We ran EAM (force field) on MoPt3Pd3 (space group No. 176) and found that its elastic stiffness coefficient c44 is 33.12 GPa, its Hill-averaged Poisson ratio is 0.396, its longitudinal wave speed cL in a polycrystal is 4.263 km/s, its polycrystalline shear wave velocity is 1.772 km/s and its Debye characteristic temperature from elastic data is 241.1 K.